- sulfur impurity at the (10-13)[1-210] symmetric tilt boundary in hexagonal close-packed ruthenium, substituting for Ru 0.9 Å from the boundary plane, one solute atom per 0.67 nm²: r²SCAN (remark: this method missed its lab check) segregation energy from substitutional solution in bulk ruthenium (negative when the solute is bound) -0.42 eV